Calculated properties

With optB88-vdW//rev-vdW-DF2, we obtain for the reaction CH3CH2CH2CH3* → CH3CH2CH2CH2* + H* on Si-terminated ZrSi2(021) (axes c < a < b) (remark: not checked against measurements) a reaction energy for separately adsorbed reactants and products of -0.69 eV.
Calculations on the point defect In_{B} in h-BN [P6₃/mmc] with r2SCAN+rVV10 with HSE06 band edges (remark: the host's gap may be too narrow) yield an E(+/0) - E_VBM of 0.86 eV and an E_CBM - E(+/0) of 4.66 eV.
Calculations on a slab model of the tetragonal Hf₀.₅Zr₀.₅O₂ (101) surface (P42/nmc, free-standing, 8 cation layers) (indexed on a 3.6 × 3.6 × 5.2 Å cell, Hf and Zr in alternate planes, in-plane lattice relaxed, with areas as cut, bare) with one-shot HSE06 on r2SCAN+rVV10 orbitals and geometries (remark: not checked against measurements) yield a γ_surf (mean of both faces) of 1.06 J m⁻², an energy measured from that of the bulk P21/c monoclinic structure of 313.0 meV per cation and a bulk energy difference ΔE, parent phase minus monoclinic (P21/c) phase of 125.9 meV per cation.
With DD-PBE0, we obtain for substitutional N at the O site in a-InGaZnO with In:Ga:Zn = 5:1:3 (parent site O, CN = 4: Zn 2.10 Å, In 2.10 Å, In 2.12 Å, In 2.33 Å, Fermi level: CBM, references: ½N₂, ½O₂) (remark: a learned potential made the glass; not checked against measurements, and a related check on crystals missed; a single hole may be bound too weakly; one site in one model) a defect formation energy E^f[X^q] for q = 0 of 5.06 eV.
With LAK on r2SCAN geometries, we obtain for an O atom (bonded to 2 In and 1 Ga; 2.80 Å from the defect) at interstitial H (charge -1; as a hydroxyl; nearest metals Ga at 2.4 Å, In at 2.4 Å, Ga at 2.4 Å, In at 2.7 Å and Ga at 2.7 Å) in amorphous ternary oxide containing indium and gallium in a mole ratio of 2 to 1 (remark: such values missed their lab check; a learned potential made the glass; the structure isn't a minimum in HSE06; metals trap two of the electrons, and in HSE06 such forms are almost never as stable as charge +1) a ¹⁷O quadrupole coupling constant (C_Q) of 3.35 MHz.
Calculations on CH₂CCH₂ adsorbed on the (110) facet of tetragonal-phase MoSi₂ terminated by molybdenum and silicon with detailed balance with unit sticking on RPBE//rev-vdW-DF2 (remark: the same calculation in rev-vdW-DF2 missed its lab check on binding energies) yield a log10 of the desorption rate constant in s⁻¹ at 200 °C of 3.9, a log10 of the desorption rate constant in s⁻¹ at 300 °C of 6.3 and a log10 of the desorption rate constant in s⁻¹ at 400 °C of 8.0.
Calculations on S-for-Ti substitution in a freestanding monolayer of TiS₃ with HSE06 hybrid DFT (remark: such sites, shapes and spins missed their lab check) yield a total spin moment, charge state +1 of 1 μ_B, a total spin moment, charge state 0 of 0.0 μ_B and a total spin moment, charge state -1 of 1 μ_B.
Calculations on an O atom (bonded to 2 In and 2 Zn; 2.61 Å from the defect) at an O vacancy holding two H (charge 0; as two H on metals; the missing O was bonded to 1 In, 1 Ga and 2 Zn; nearest metals In at 1.9 Å, Ga at 2.0 Å, Zn at 2.1 Å, Zn at 2.2 Å and Zn at 3.6 Å) in amorphous InGaZnO_x (In/Ga/Zn molar ratio 2/1/1) with r2SCAN meta-GGA (remark: not checked against measurements; a learned potential made the glass; with the core hole its sign may differ) yield an initial-state oxygen 1s core-electron binding energy minus its mean value in the film without defects of -0.30 eV and an O 1s binding energy shift in the initial-state approximation, relative to the same atom without the defect of -0.11 eV.
Calculations on trichloro(cyclopentadienyl)hafnium adsorbed on a full inhibitor layer of aniline (bound by aniline → C6H6N* + ½ H2; 5.4 per nm²), less one molecule per cell, on Cu(111) (clean surface) (in-plane cell area 1.48 nm², pressure of the gas 10 Pa) with transition-state theory on rev-vdW-DF2//r2SCAN+rVV10 (remark: not checked against measurements; with estimated vibrations) yield a log10 of the equilibrium fractional coverage of the molecular (non-dissociated) precursor state at 250 °C, ignoring its reactions of -9.7.
Calculations on AlH(CH3) adsorbed on Al/Sc-terminated Al3Sc(111) with rev-vdW-DF2 (remark: this method missed its lab check; some starts fell apart, so it may be short-lived) yield a formation energy referenced to solid aluminum and CH₄ gas of -0.32 eV.
With r2SCAN+rVV10, we obtain for ZnO (wurtzite), Sr content 8.33% of cation sites (stress-free, Zn₄₄Sr₄O₄₈ SQS supercell, one configuration) (remark: not checked against measurements) a static relative permittivity εr normal to c at constant strain of 8.85 and an ε33^S (static) of 9.79.
Calculations on the reaction PF3* → PF2* + F* on Al/Ir-terminated IrAl(110) with harmonic transition-state theory on RPBE//rev-vdW-DF2 (remark: no saddle, as the path falls straight to the products) yield a log10 of the forward rate constant in s⁻¹ at 200 °C of 7.6, a log10 of the forward rate constant in s⁻¹ at 300 °C of 8.5, a log10 of the forward rate constant in s⁻¹ at 400 °C of 9.1, a log10 of the reverse rate coefficient in s⁻¹ per surface site at 300 °C, for unit coverages of the reacting species of 7.0 and a common logarithm of the reaction probability per molecule striking the surface from the gas at 300 °C of 0.0.
Calculations on tricarbonyl(trimethylenemethane)ruthenium adsorbed on a full inhibitor layer of (tert-butyl)(dimethylamino)dimethylsilane (bound by SiMe2(tBu)(NMe2) + H* → SiC6H15* + C2H7N; 2.1 per nm²), less one molecule per cell, on amorphous SiO2 with 4.1 OH per nm² (1.45 nm² cell) with transition-state theory on ωB97M-V//r2SCAN+rVV10 (remark: not checked against measurements; one patch of a glass that a learned potential made; the slab has a lower form; with estimated vibrations) yield an Arrhenius activation energy for molecular desorption (250 °C) of 0.63 eV, a log10 of the molecular desorption rate constant in s⁻¹ at 150 °C of 10.0, a log10 of the molecular desorption rate constant in s⁻¹ at 250 °C of 11.5 and a log10 of the molecular desorption rate constant in s⁻¹ at 350 °C of 12.4.
Calculations on the reaction Al(CH3CH(CH2)CH3)2(N(CH3)2)* → Al(CH3CH(CH2)CH3)(N(CH3)2)* + CH3CH(CH2)CH3* on Al-terminated Al3Ti(110) with harmonic transition-state theory on rev-vdW-DF2 (remark: this method missed its lab check on barriers) yield a log10 of the forward rate constant in s⁻¹ at 200 °C of 11.3, a log10 of the forward rate constant in s⁻¹ at 300 °C of 11.5, a log10 of the forward rate constant in s⁻¹ at 400 °C of 11.6, a log10 of the reverse rate coefficient in s⁻¹ per surface site at 300 °C, for unit coverages of the reacting species of 7.8 and a common logarithm of the reaction probability per molecule striking the surface from the gas at 300 °C of 0.0.
Calculations on a single Ne atom on pristine freestanding graphene with transition-state theory on r2SCAN+rVV10 (remark: not checked against measurements; bonds of the sheet break open; rough, by a factor of ten or more; no tunnelling) yield a decadic logarithm of the sheet penetration rate (s⁻¹ per opening, from free gas at 1 bar, 25 °C) of -258.0, a log10 A (through-sheet barrier-crossing prefactor A in s⁻¹ per opening, from gas at 1 bar, 25 °C) of 5.3, a decadic logarithm of the sheet penetration rate (s⁻¹ per opening, from free gas at 1 bar, 400 °C) of -111.0 and a log10 A (through-sheet barrier-crossing prefactor A in s⁻¹ per opening, from gas at 1 bar, 400 °C) of 5.7.
With r2SCAN meta-GGA, we obtain for a Zn atom (bonded to 4 O; 3.49 Å from the defect) at an O vacancy holding one H (charge -1; as H on metal; the missing O was bonded to 3 In; nearest metals In at 1.4 Å, In at 2.1 Å, In at 2.3 Å, Zn at 2.9 Å and Zn at 3.3 Å) in amorphous InGaZnO_x (In/Ga/Zn molar ratio 4/2/3) (remark: such values missed their lab check; a learned potential made the glass; it may ionize in a larger cell; metals trap two of the electrons, and in HSE06 such forms are almost never as stable as charge +1) a ⁶⁷Zn quadrupolar coupling constant C_Q of -29.7 MHz and an electric field gradient asymmetry parameter of 0.27.